Calculated properties

monoclinic Ba2CmWO6 (space group #12) by r2SCAN+U → E_hull 10 meV per atom, density 8.56 g/cm3, total magnetic moment 0.00 μB per formula unit
monoclinic Bi2Pd3Sr2 (space group #12) by r2SCAN+rVV10 → elastic stiffness constant C46 0.5 GPa